{"compound": "Y8CuTe4Se3", "space_group": "R-3m", "system": "Br substituting for Se, 1 in 6", "method": "r2SCAN+SOC", "density of states within about 0.4 eV of the Fermi energy [states/eV per atom]": 0.452}
{"compound": "(110) Mn₂Fe₃Pt₂Ni₃ surface", "space_group": "P4mm", "system": "3.7 Å thin film", "method": "r2SCAN meta-GGA", "remark": "not the ground state; doubtful", "spin polarisation in the vicinity of the Fermi level [%]": -56.79}
{"compound": "(100) CaRhBi₂ surface", "space_group": "P4/nmm", "system": "9.0 Å thin film", "method": "DFT-LDA", "remark": "doubtful: it includes the strain energy of another functional's geometry", "E_surf [J/m^2]": 0.70}
{"compound": "TiIrO₄", "system": "(110) film, film thickness ca. 9 Å, Miller indices {100} in the underlying tetragonal lattice, Se substitution at the outermost O positions", "method": "HSE12s", "calculated band gap [eV]": 0.00}